Computed values

* SrLaAgGe (space group F-43m): r2SCAN number of electrons in occupied 4s states per Ge atom 1.6, band center ε_4s − EF of occupied Ge states -8.14 eV, number of electrons in occupied 4p states per Ge atom 3.5, band center ε_4p − EF of occupied Ge states -1.78 eV
* Sn4Sb2AsSe (space group Fmm2): r²SCAN+rVV10 band center ε_5p − EF of occupied Sb states -3.24 eV, number of electrons in occupied 4s states per As atom 1.7, band center ε_4s − EF of occupied As states -10.75 eV, number of electrons in occupied 4p states per As atom 3.6, band center ε_4p − EF of occupied As states -2.96 eV, number of electrons in occupied 4p states per Se atom 4.5
* CrNiGe (space group P-62m): r2SCAN Cr 3d partial density of states at the Fermi level per eV per Cr atom 0.47, Ni 3d partial density of states at the Fermi level per eV per Ni atom 0.31, Ge 4s partial density of states at the Fermi level per eV per Ge atom 0.030, Ge 4p partial density of states at the Fermi level per eV per Ge atom 0.21
* TiMnCoPt (space group F-43m): r2SCAN ΔEf -0.62 eV/atom
* Cs8PI5 (space group I-4): r²SCAN+rVV10 mean Bader charge on cesium atoms 0.75 e, mean Bader charge on phosphorus atoms -1.89 e, mean Bader charge on iodine atoms -0.82 e
* YCrNpO6 (space group P-31c): r²SCAN+U volume 13.1 Å³/atom
* Ti2Cu4GaAl (space group P4/mmm): r2SCAN ħω_p 4.60 eV, vF,rms 5.20 ×10⁵ m/s, figure of merit ρ0λ 12.4 ×10⁻¹⁶ Ω m², lowest Drude plasma frequency 4.48 eV, ħω_p (max) 4.84 eV, product of resistivity and electron mean free path along the most favourable axis 11.4 ×10⁻¹⁶ Ω m²
* CrPoBr (space group P3m1): r²SCAN+rVV10 magnitude of ms(Cr) with SOC 3.34 Bohr magnetons, magnitude of ms(Po) with SOC 0.25 Bohr magnetons, total spin moment (SOC included) 3.15 μB per formula unit